[r2SCAN with HSE06 band edges] orthorhombic BeSiN2 (space group Pna21), Al on Be's site, in the growth that favours it most (remark: further charges may be stable): ΔE_f(q = +1) with the Fermi energy at the VBM = -2.88 eV, ΔE_f(q = 0) with the Fermi energy at the VBM = 2.81 eV, ΔE_f(q = -1) with the Fermi energy at the VBM = 8.46 eV